DFT results

Within r²SCAN+D4, the magnesium lithium indium sulfide Mg₂LiInS₄ in I4̄2m is found to have a lowest optical phonon frequency at Γ (imaginary shown as negative) of 107.1 cm^-1, an orientationally averaged electronic relative permittivity εr,∞ of 4.167, a long-wavelength index of refraction (isotropic average) of 2.041 and a birefringence Δn (ne − no) of 0.026.
Ca₂SnGeS₄ in P2/m was studied in hybrid DFT (HSE06), where its lowest optical phonon frequency at Γ (imaginary shown as negative) equals -80.85 cm^-1.
Within DFT (PBEsol), CoSn in P21/m (remark: doubtful: it relaxed to a cell whose proportions differ from the given one's by over 8%) is found to have a lowest optical phonon frequency at Γ (imaginary shown as negative) of 121.7 cm^-1.
the cesium silver iridium chloride Cs₂AgIrCl₆ in P3̄m1 was studied in PET-OMAD-S (machine-learned potential), where its lowest optical phonon frequency at Γ (imaginary shown as negative) equals 39.83 cm^-1.
Within DFT (r2SCAN), K3AlP2 in Ibam is found to have a lowest optical phonon frequency at Γ (imaginary shown as negative) of 67.30 cm^-1.
Hf₂ZrIn₃ intermetallic in Cmmm was studied in DFT (r2SCAN), where its lowest optical phonon frequency at Γ (imaginary shown as negative) equals 106.0 cm^-1.
Within PET-OMAD-S (machine-learned potential), NbAuAl intermetallic in I4mm is found to have a lowest optical phonon frequency at Γ (imaginary shown as negative) of 105.8 cm^-1.
the radium zinc tungsten oxide Ra₂ZnWO₆ in Fm3̄m was studied in hybrid DFT (HSE06), where its lowest optical phonon frequency at Γ (imaginary shown as negative) equals 98.26 cm^-1.